First-principles data

Within r2SCAN, substitutional N on an O site with added H near the amorphous Al2O3/amorphous In3GaZn2O8 interface (6.9 Å from interface 1 on the amorphous In3GaZn2O8 side) (remark: one site in one model; includes a wider rearrangement of the stack; its depth differs with its charge; not checked against measurements) is found to have a H binding energy at fixed charge state q = +4 (free-atom reference, positive = bound) of 3.53 eV and a H binding energy at fixed charge state q = +2 (free-atom reference, positive = bound) of 3.58 eV. A Cl atom (bonded to 2 Hf of the surface) of reacted PCl3 (split into Cl2P (on Hf and O) and Cl (on Hf)) on bare, unpassivated (-111) surface of the monoclinic polymorph of HfO2 (areal coverage of 0.76 per square nanometer) was studied in PBEsol ΔSCF on r²SCAN+rVV10 geometries (remark: its lab check passed, but had no case like this; other products may be lower), where its EB(Cl 2p3/2) (adsorbate-free surface E_vac = 0, calibrated to one experimental line) equals 203.58 eV. the product complex of the gas-phase protolysis WH(O)F3 + H2 → WH2(O)F2 + HF (singlet) was studied in PW6B95-D3(BJ)//ωB97X-D3(BJ) (remark: not checked against measurements), where its enthalpy minus the summed enthalpies of the isolated reactants, all at 298 K equals 83.1 kJ/mol. Within r2SCAN, oxygen vacancy with incorporated hydrogen near the interface between amorphous HfO2 and the amorphous Al2O3 beneath it (1.9 Å from interface 1 on the amorphous Al2O3 side) (remark: one site in one model; a lower structure may be missing; not checked against measurements) is found to have a defect passivation energy, H2 molecule reference, mid-gap Fermi level of amorphous HfO2 (negative = energy released) of -0.39 eV. Within rev-vdW-DF2, an ordered monolayer of the carboxylic acid C19H38O2 (R-COOH → RCOO* + ½ H2, R = octadecyl) on bare WC(0001), ending in W (5.47 molecules per nm², 2 per cell) (remark: not checked against measurements; a carboxylate has bent over, and binds through its carbon too) is found to have a reaction energy per molecule relative to the uncoated surface and gas-phase molecules (negative = favorable) of -3.54 eV and an areal reaction energy ΔE/A (uncoated surface and gas as reference, ΔE < 0 favorable) of -19.3 eV/nm². The Ge_{La}–N_{O} complex in hexagonal La2O3 (space group P-3m1) (most favourable atomic arrangement for each defect charge) was studied in HSE06 (remark: not checked against measurements), where its minimum principal component of the elastic dipole tensor, charge state +2, Fermi level at the valence band maximum (positive for expansion) equals -8.9 eV, its intermediate principal component of the defect elastic dipole in charge state +2, Fermi energy at the valence-band maximum, positive for a defect that expands the host equals -1.1 eV and its largest principal elastic dipole component, q = +2, Fermi level referenced to and set at the VBM (positive sign for lattice dilation) equals 5.2 eV. Within r2SCAN, an O atom (bonded to 2 In and 1 Ga; 3.27 Å from the defect) at an O vacancy (charge 0; the missing O was bonded to 2 In, 1 Ga and 1 Zn; nearest metals Zn at 1.5 Å, Ga at 1.7 Å, In at 2.2 Å, In at 2.7 Å and In at 3.2 Å) in amorphous In-Ga-Zn oxide (In:Ga:Zn = 3:2:1) (remark: not checked against measurements; a learned potential made the glass; with the core hole its sign may differ) is found to have an initial-state oxygen 1s core-electron binding energy minus its mean value in the film without defects of -0.10 eV and an initial-state ΔBE(O 1s) vs. the same atom without the defect of -0.02 eV. Within RPBE ΔSCF on r²SCAN+rVV10 geometries, an N atom (in C8H24N4Ta; bonded to 2 C and Ta; one of 2 alike) of reacted Ta(NMe2)5 (split into C8H24N4Ta (on Ni and Si) and C2H6N (on Ni and Si)) on bare NiSi(010), in the setting Pnma, whose b is the shortest axis (coverage 0.44 per nm²) (remark: not checked against measurements; the thin slab distorts; the surface is metastable, as it has a lower form; other products may be lower; a charge-transfer final state, so the main line may lie higher) is found to have a core-level N 1s binding-energy shift (relative to N bonded to 2 C and Ta in gaseous Ta(NMe2)5, a mean over 5 such atoms, after adding the adsorbate-free surface's work function) of 0.23 eV. Within RPBE on rescaled PBEsol geometries, decohesion at a (100) layer of arsenic atoms substituting for iron in Fe (space group Im-3m) (As coverage 3.22 atoms nm⁻² or 1 per 4 primitive 1×1 cells, no net cell charge, cleavage through a 1.39 Å interlayer gap) (remark: the same calculation in PBEsol missed its lab check) is found to have a change in relaxed work of separation per As atom (bulk-to-surface segregation energy, negative if embrittling) of -1.57 eV and a change in relaxed work of separation ΔW_sep/W_sep,0 relative to the pure crystal of -17.5 %. Within rev-vdW-DF2, NH2 adsorbed on Ir(111) precovered with hexafluoroacetylacetonate at 1.9 per nm² (1.61 nm² cell, hfac: hexafluoroacetylacetonate) (remark: the layer rearranges into a higher form than its reference, and a lower one may exist) is found to have a Bader net charge Q_ads of -0.11 e, a work function change upon adsorption, ΔΦ of -0.14 eV and an upper end of the adsorbate's harmonic vibrational spectrum of 3335 1/cm. Within HISS, V_Ga near the interface of SiO2 on the polar faces of GaN (GaN (0001) Ga-face against SiO2, interface 1, 6.0 Å into GaN, site bonded to 4 N) (remark: one site in one model; the defect moves or rebonds away from this site; not converged with the cell's size; an unsure charge correction; the same calculation in HSE06 missed its lab check) is found to have a disproportionation energy U_eff for 2 D^q → D^(q+1) + D^(q−1), q = +3 of 1.02 eV and a disproportionation energy U_eff for 2 D^q → D^(q+1) + D^(q−1), q = +2 of -0.22 eV. The Zn_{Al}–Zn_{Al} complex in corundum (Al2O3) (charge 0, spin 1, about Ci symmetry, nucleus: O with 3 Al at 1.83 to 1.94 Å and 1 Zn at 1.93 Å, 2.82 Å from the atom with the most spin, mean of 2 alike) was studied in r²SCAN on HSE06 geometries (remark: HSE06, which gave the structure, may spread the hole too far), where its ¹⁷O quadrupole coupling constant equals 2.99 MHz and its N↑ − N↓ in the atom's Voronoi cell equals 0.092 electrons. Within r²SCAN ΔSCF, the Vac_{Cd}–Vac_{Te} complex in sphalerite-type CdTe (charge +2, atom: Te with 1 Te at 2.81 Å and 2 Cd at 2.86 to 2.91 Å, 2.2 Å from the defect) (remark: such values missed their lab check, which had only other elements) is found to have a Te 3d initial-state CLS vs. defect-free bulk of 0.95 eV. The reaction SnH2* → SnH* + H* (decomposition of an adsorbed fragment; the group's H moves to a surface Ge atom that is bonded to its site) bridging neighbouring atoms of two dimers in one row (Ge and Ge) on otherwise adsorbate-free Ge(001)-(2×1) (surface cell area 2.56 nm²) was studied in HSE06-D3(BJ)//r²SCAN+rVV10 (remark: r2SCAN+rVV10 missed its lab check on barriers; a state with two lone dangling bonds may have a lower, spin-polarized form; the surface rearranged as it relaxed), where its activation energy Ea equals 0.69 eV and its reverse activation barrier Ea(rev) equals 1.56 eV. Within r²SCAN+rVV10, the reaction O-H* + In(acac)3 → O-In(acac)2* + Hacac (first ligand exchange) on wurtzite-phase ZnO(0001) ALD starting surface with 5.6 bridging hydroxyls (OH) per nm² (surface cell area 1.08 nm²) (remark: this method missed its lab check on barriers; a higher saddle may lie on the way; the polar slab has an unscreened field) is found to have a maximum uphill energy along the full pathway through desorption, from any state to any later one of 2.11 eV. Within rev-vdW-DF2, an ordered monolayer of the alcohol C8H18O (R-OH → RO* + ½ H2, R = octyl) on bare (110)-oriented RuAl surface (molecular coverage 5.32 nm⁻², 2 per periodic cell) (remark: this kind of calculation missed its lab check; r2SCAN+rVV10's magnetism here may be an artefact; such tilts were far too large) is found to have a mean tilt angle θ of the tails relative to the surface normal of 32 deg. Within harmonic transition-state theory on rev-vdW-DF2, the reaction Mo((CH3)3CN)2(N(CH3)2)2* → Mo(CH3C(CH2)(CH3)N)((CH3)3CN)(N(CH3)2)2* + H* on Mo(321) precovered with 9.0 NH per nm² (1.67 nm² cell) (remark: this method missed its lab check on clean surfaces' barriers; the layer rearranges into a higher form than its reference, and a lower one may exist; it may split as it lands; the barrier may be far too high, as the path may not begin at the reactant's lowest pose; the search may have missed a lower arrangement of the layer; may be too fast, as any rise to the separated fragments isn't counted) is found to have a log10(k1/s⁻¹), forward step, T = 200 °C of -5.9, a log10(k1/s⁻¹), forward step, T = 300 °C of -2.1 and a log10(k1/s⁻¹), forward step, T = 400 °C of 0.5. Within HSE06 on r²SCAN+rVV10 geometries, Hf0.5Zr0.5O2 in the tetragonal P42/nmc phase with 3.12% germanium and 3.12% titanium substitution on the cation sublattice (stress-free, Hf15Zr15GeTiO64 SQS supercell, one configuration) (remark: not checked against measurements) is found to have a highest occupied level relative to that of the polar Pca2_1 phase, aligned at the anions of -0.11 eV and a conduction-band offset relative to the polar Pca21 phase (anion-aligned) of 0.32 eV. Within LAK on r²SCAN geometries, an O atom (bonded to 2 In and 2 Zn; 3.20 Å from the defect) at an O vacancy with one H 2.6 Å away (charge -1; as H on metal; the missing O was bonded to 2 In and 2 Zn; the metals nearest to the vacant site are Zn at 1.6 Å, In at 1.9 Å, In at 2.1 Å, Zn at 2.5 Å and Zn at 3.5 Å) in amorphous In-Ga-Zn oxide (In:Ga:Zn = 2:1:1) (remark: such values missed their lab check; a learned potential made the glass; metals trap two of the electrons, and in HSE06 such forms are almost never as stable as charge +1) is found to have a ¹⁷O quadrupolar coupling constant C_Q of 1.58 MHz. a V_N–2F complex near the HfO2/GaN(0001) interface (1.5 Å inside GaN from interface 1, HfO2/GaN on the (0001) Ga face) was studied in HSE06 (remark: one site in one model; the defect moves or rebonds away from this site; includes a wider rearrangement of the stack; not checked against measurements), where its total binding energy with respect to 2 isolated F atoms (positive = stable), with the charge state held at +1 equals 8.45 eV, its binding energy relative to 2 atomic F (positive if bound), EF = 0 at the GaN VBM equals 5.10 eV, its dissociation energy into 2 free F atoms, Fermi level at midgap of GaN equals 8.31 eV and its Eb relative to 2 isolated F atoms (Eb > 0 if bound), EF at the conduction band minimum of GaN equals 8.45 eV. Within rev-vdW-DF2, the reaction HCOOH* → HCOO* + H* on Ru(0001) precovered with 1.3 cod per nm² (1.59 nm² cell, cod: 1,5-cyclooctadiene) (remark: this method missed its lab check on clean surfaces' barriers; any barrier to entering the layer is left out) is found to have a transition-state energy referenced to the vapor-phase reactant of -0.57 eV. A loss peak (mostly the O-H stretch of weakly hydrogen-bonded OH bonded to Si; the lower in wavenumber of 2 such) in the infrared difference spectrum (after less before, reacting groups only, field normal to the surface, 20 cm-1 line width) of the step O-MoOCl3* + H → O-MoOCl2* + HCl (earlier: MoOCl4 binds at O-H and loses Cl as HCl) on OH-terminated α-cristobalite SiO2(101) with 4.9 single Si-OH groups per nm² (1.6 nm² supercell) was studied in r²SCAN+rVV10 (remark: not checked against measurements; the product may have lower forms), where its IR band strength lost per cell, taken as that of one line with the same peak amplitude equals 4.8 km/mol. the gas-phase abstraction Ni(Me-amd)2 + CH3 → Ni(CH3NC(CH2)NCH3)(Me-amd) + CH4 (Me-amd: N,N'-dimethylacetamidinate) was studied in ωB97X-D3(BJ), where its first reactant's reacting C–H bond length equals 1.10 Å, its C–H Mayer bond order in the first reactant (reacting bond) equals 0.94, its Hirshfeld atomic charge on nickel in reactant 1 equals 0.18 e and its C Hirshfeld charge (reaction site, first reactant) equals -0.10 e. A Zn atom (bonded to 4 O at 1.88 to 1.96 Å) in amorphous InZnO_x (In/Zn = 1/2) (pristine structure from quench run 4) was studied in HSE06 on r²SCAN geometries (remark: such values missed their lab check; a learned potential made the glass), where its QCC C_Q for Zn-67 equals 19.1 MHz. Within r²SCAN+rVV10, the reaction Ga(acnac)2* + F* → Ga vacancy + GaF(acnac)2(g) (acnac = 4-iminopent-2-en-2-olate) at a top Ga atom (originally bonded to 5 F) on five-coordinate site of GaF3(01-12) (surface unit cell of 2.01 nm²) (remark: not checked against measurements; a state may be metastable) is found to have an etch product desorption energy of 4.54 eV. Within PBEsol, the band of the antisymmetric Al-N stretch of N bonded to three Al and Si (mixed with the skeletal bend at Al bonded to four N; the higher in wavenumber of 2 such; 2 modes per cell) at the reacting site after the step SiMe3(NMe2) → SiMe3* + NMe2* on bare AlN(10-10) surface with no adsorbates (0.9 nm² supercell) (remark: the product may have lower forms) is found to have an intensity-weighted harmonic frequency ΣI_iω_i/ΣI_i of 631 1/cm. W on Hf's site next to a vacancy of O in HfZrO4 (space group Pc) (polar orthorhombic phase, Hf and Zr in alternate (001) planes, charge 0, spin 1, on the O site with 2 Hf and 2 Zr at a mean 2.19 Å, about C1 symmetry, nucleus: Zr with 6 O at 2.04 to 2.36 Å, 3.3 Å from the atom with the most spin) was studied in DD-PBE0 on HSE06 geometries, where its N↑ − N↓ in the atom's Voronoi cell equals -0.006 electrons. Within ωB97M-V/SMD//B3LYP-D4, aqueous Ga-N scission with OH⁻ as the etching species (GaCl2(H2O)-NHGa(OH)2(H2O) cluster for GaN) (3 additional explicit water molecules, 1 M etchant, hydrolysis) (remark: this method missed its lab check; includes the metal's uptake of water; the metal may hold too few waters; forms with a further bridge, which can be much lower, were left out) is found to have a Gibbs free energy of the reactant complex relative to the separated reactants at 25 °C of -59.4 kJ/mol, a Gibbs free energy of activation for Ga–N bond cleavage at 25 °C relative to the separated reactants of -0.3 kJ/mol and a ΔG of the product complex vs. separated reactants (25 °C) of -68.7 kJ/mol. Rh on As's site in monoclinic As2Se3 (space group P21/c) (on the 4e site with 3 Se neighbours at a mean 2.42 Å) was studied in HSE06 (remark: a charge may not be stable; a further charge may be stable), where its maximum stable charge state, q_max equals 2 e and its minimum stable charge state equals -4 e. Within r²SCAN ΔSCF, the Be_{Ga}–Vac_{As} complex in CuAu-type GaInAs2 (In and Ga in alternate (001) planes (the real alloy is mostly random), charge +2, atom: In with 3 As at 2.57 to 2.58 Å, 3.1 Å from the defect) (remark: such values missed their lab check, which had only other elements; one k-point can split like atoms by about 0.3 eV; less sure, as charge may have moved towards the hole) is found to have an In 3d core-level shift relative to the perfect crystal of 0.97 eV and a final-state contribution to the In 3d core-level shift relative to the perfect crystal of -0.02 eV. Gd-doped polar orthorhombic Hf0.75Zr0.25O2 (Pca2₁) with Gd on 12.5% of cation sites and charge-compensating vacancies on 3.12% of O sites (stress-free, single Hf21Zr7Gd4O62 special quasirandom structure, collective polarization reversal through the Pbcm intermediate with oxygen crossing the cation planes) was studied in PBEsol (remark: not checked against measurements), where its switching barrier Eb equals 168.3 meV per formula unit, its total energy change on polarization reversal with the dopant configuration frozen equals 23.0 meV per formula unit and its Psp (half the switching charge along c) equals 69.5 μC/cm². inward hopping of P at the W (110) facet (1.8 P atoms/nm² coverage, out of the favoured surface site into the favoured site 2.15 to 4.3 Å below the surface) was studied in r²SCAN+rVV10 on rescaled rev-vdW-DF2 geometries (remark: not checked against measurements; the saddle leads to a state with a displaced host atom), where its overall barrier height excluding zero-point energy equals 8.98 eV.